[RPBE] W on the Ni site at the (011) twin boundary in MnP-type NiSi, solute concentration per unit boundary area: 1.51 nm⁻² (remark: not checked against measurements): lowest segregation energy relative to the same kind of site in bulk NiSi (negative if bound) = -0.15 eV